Calculated properties

r²SCAN run on MnPtMgO4 (space group Imma, orthorhombic), magnetic ordering: ferromagnetic finished: magnetic moment per atom = 0.43 Bohr magnetons per atom